According to HISS, CuAlSSe [Cc] has a calculated bandgap of 3.28 eV.
According to PET-OMat-S (machine-learned potential), the point defect Sb_In^0 in Au2AgInSb [P3m1, #156] (relative to the pure elements, supercell of 30 atoms) has a formation enthalpy of 0.45 eV.
According to DFT (PBEsol), Co2AgCu4 [R3m] has an average DOS within approximately ±0.4 eV of the Fermi level of 0.732 states/eV per atom, a degree of spin polarisation around E_F of -55.64 % and a maximum spin magnetic moment on a single atom of 1.644 μB.
At the DFT (PBEsol) level, the (100) surface of LaTiAlGe2 [I-4m2, #119] (4.1-Å-thick slab) shows a CBM depth below vacuum of 4.30 eV.
According to DFT (PBEsol), RhNiSi4 [R-3m] has a lowest q = 0 optical phonon frequency ν_opt (minus sign if imaginary) of 83.89 cm^-1.
According to PET-OMat-S (machine-learned potential), Ta7VCr2Rh2 [Cm] has a Hill shear modulus of 72.18 GPa, an isotropic Young's modulus in the Voigt–Reuss–Hill (VRH) scheme of 194.4 GPa, a largest normal-mode wavenumber at the simulation cell's Brillouin-zone center of 247.3 cm^-1, an excess enthalpy over a mechanical mixture of Cmmm V4CrRh and Cmmm Ta4CrRh of 20.69 meV atom⁻¹, a polycrystalline Poisson's ratio ν (Hill average) of 0.346 and a polycrystalline longitudinal sound velocity of 4.688 km s⁻¹.
At the rVV10 level, the point defect N_S (next to 2 Hf and 1 V) in Hf2ZrVS8 [P2/m, #10] (on 1 of 16 sublattice sites) shows a substitution energy E_sub of 0.76 eV.
At the DFT (r2SCAN) level, the point defect P_Te (site 1 of 3) in Cd2Hg2STe3 [Pmm2, #25] (on 1 of 12 sublattice sites) shows a substitution energy E_sub of 1.31 eV.
According to DFT (r2SCAN), the point defect H_i^0 in Zr5Pb3 [P6_3/mcm, #193] (in the lead-rich limit, using a cell of 32 atoms) has a formation enthalpy of -0.29 eV.
At the r²SCAN+D3(BJ) level, a 2D slab of Hg4TeSO8 [P2, #3] (1 monolayer) shows a cleavage energy of 0.52 J/m2.
According to r²SCAN+D3(BJ)-ATM, the (10-11) surface of Rh2ZnSn4 [R-3m, #166] (7.4-Å-thick slab) has an average DOS within approximately ±0.2 eV of the Fermi level of 0.484 states/eV per atom.
At the PBEsol0 level, Ba4Bi2O [P2_1/m, #11] shows a calculated largest eigenvalue gap in the neighborhood of the Fermi level of 1.618 eV and a calculated HOMO-LUMO energy gap ΔE_HL of 1.618 eV.